Computed values

indium gallium zinc oxide (ZnInGaO4) in R3m, rhombohedral, substitutional Ca on the Zn site, ordered model, neutral, 1e20 defects/cm³, 300 K, relaxation-time approximation; PBEsol (partly with r2SCAN force constants) + T-matrix and Boltzmann transport (remark: the same calculation in r2SCAN missed its lab check; the real, disordered material conducts heat much less well); MFP below which phonons contribute 50% of the lattice thermal conductivity: 180 nm